{"formula": "Sr2SmCu2NbO8", "sg": "I4/mcm", "xc": "DFT (r2SCAN)", "remark": "has imaginary modes", "most imaginary phonon frequency [cm-1]": -88, "highest phonon frequency [cm-1]": 855}
{"formula": "Ba2HfSe2S2", "sg": "I4/mmm", "case": "electrons", "xc": "HSE06 + spin-orbit coupling", "Seebeck coefficient at 300 K (doping 1e+18 per cm³) [μV/K]": -444, "Seebeck coefficient at 300 K (doping 1e+19 per cm³) [μV/K]": -247, "Seebeck coefficient at 300 K (doping 1e+20 per cm³) [μV/K]": -66}